DFT results

| Formula | Symmetry | Case | Functional | Result |
|---|---|---|---|---|
| MgZn3Se4 | P-43m | Rh on Mg's site, an ordered alloy | DD-RSH-CAM | nearest-neighbour distance dNN of Rh (neighbour: Se), charge -1 2.52 Å; off-centre displacement of the Rh atom at charge -1 0.27 Å |
| MgZnSe2 | P-4m2 | Rh on Zn's site, an ordered alloy | DD-RSH-CAM | nearest-neighbour distance dNN of Rh (neighbour: Se), charge +2 2.36 Å; off-centre displacement of the Rh atom at charge +2 0.16 Å; nearest-neighbour distance dNN of Rh (neighbour: Se), charge +1 2.42 Å; off-centre displacement of the Rh atom at charge +1 0.02 Å; nearest-neighbour distance dNN of Rh (neighbour: Se), charge 0 2.52 Å; off-centre displacement of the Rh atom at charge 0 0.00 Å |